Simulation summary

- In4Al2P5Sb [Pm], -4.5% uniaxial strain along [001]: PBEsol harmonic average of the effective mass of holes over crystal directions 0.196 m_0, total energy per atom referenced to zero strain 17.13 meV atom⁻¹, longitudinal stress in uniaxial tension (+) or compression (−) -4.775 GPa
- orthorhombic AlGa₂InSb₄ [Pmm2, no. 25], under biaxial strain of -2.4% in the (001) plane, other dimensions fixed: PBEsol harmonic average of the effective mass of holes over crystal directions 0.072 m_0, total energy per atom referenced to zero strain 13.29 meV atom⁻¹, half-trace of the in-plane stress tensor (compression negative) -3.037 GPa
- trigonal SnSr₃Se [P3m1, no. 156]: PBEsol harmonic average of the effective mass of holes over crystal directions 0.573 m_0
- HfZrO4 [Pc], at 12 GPa: PBEsol (remark: doubtful) harmonic average of the effective mass of holes over crystal directions 1.330 m_0
- trigonal PbGeSi₂O₈ [P3, no. 143]: r2SCAN harmonic average of the effective mass of holes over crystal directions 3.028 m_0
- trigonal Ga₃P₂As [P3m1, no. 156], ε_biax = -1.6% in the (0001) plane: LDA+SOC harmonic average of the effective mass of holes over crystal directions 0.163 m_0
- SnO, ultrathin sheet, +4% in-plane uniaxial strain perpendicular to the shortest lattice vector: PBEsol harmonic average of the effective mass of holes over crystal directions 0.964 m_0, total energy per atom referenced to zero strain 0.283 meV atom⁻¹, uniaxial stress as force per unit width (positive for tension) 0.193 N/m
- monoclinic PtSnS₄ [C2/m, no. 12], ε_biax = -2% in the (100) plane: PBE+D3(BJ) harmonic average of the effective mass of holes over crystal directions 0.486 m_0, total energy per atom referenced to zero strain 9.128 meV atom⁻¹, half-trace of the in-plane stress tensor (compression negative) -3.601 GPa